Computed values

According to r2SCAN, the (101) surface of monoclinic hafnium titanium nitride (Hf5TiN5) [C2/m, #12] has a WF of 2.68 eV. At the r2SCAN level, tetragonal Hf2SiN4 [P-4m2, #115] shows a ρ_calc of 9.03 g cm⁻³, an energy relative to competing phases of 132 meV/atom, a cohesive energy of 6.77 eV atom⁻¹ and a DOS at EF of 0.20 per eV per atom. At the r2SCAN+rVV10 level, monoclinic bismuth ruthenium oxide (BiRuO5) [P21, #4] shows a ΔEf of -0.95 eV atom⁻¹. At the PBEsol+DMFT at 600 K with a fixed double counting, paramagnetic level, rhombohedral NiCu3 intermetallic [R-3m, #166] shows a DMFT spectral gap in the paramagnetic state of 0.0 eV, a DMFT mass renormalization of 1.67, a γ per formula unit (DMFT) of 10.2 mJ/(mol K²), a maximum root-mean-square z component of the instantaneous local moment in DMFT of 1.02 μB and a maximum persistent local magnetic moment along one axis in the paramagnetic state (DMFT) of 0.25 μB. Experimentally, Cu0.75Ni0.25 (alloy, Fm-3m) has a band gap of 0 eV (metallic, no gap).